First-principles data

Task: estimate the rev-vdW-DF2 result for the step Ti(CH$_3$)Cl$_3$* + H* → Ti(CH$_3$)Cl$_2$* + HCl* on Al$_3$Ti(110) with Al termination (remark: DFT didn't follow the whole path).
Answer: Ti–Cl distance in the transition state, breaking bond 3.13 Å, TS Cl···H distance (bond formation) 1.35 Å, imaginary frequency of the transition state (magnitude, rigid slab) 40 cm⁻¹, Bader charge on the adsorbate in the transition state (net) -1.16 e and zero-point energy correction to the forward activation energy -0.03 eV